Bi2O2Se [C2/c]; SevenNet-l3i5+D3(BJ) (machine-learned potential); arithmetic mean of the Voigt and Reuss shear moduli 20.99 GPa; VRH Young's modulus 57.31 GPa; Poisson's ratio from the Hill-averaged bulk and shear moduli 0.365; longitudinal wave speed cL in a polycrystal 3.265 km s⁻¹; vt (polycrystal) 1.506 km s⁻¹; θD^el 189.4 K; vs measured: Bi2O2Se (I4/mmm): Young's modulus 59.9 GPa, Poisson's ratio 0.36, longitudinal speed of sound 3541 m/s, transverse speed of sound 1637 m/s
NbMoCo2Si2 [Pmn21]; TM (remark: doubtful: it includes the strain energy of another functional's geometry); E_mix (ref. NbCoSi and MoCoSi, both Pnma) -5.044 meV/atom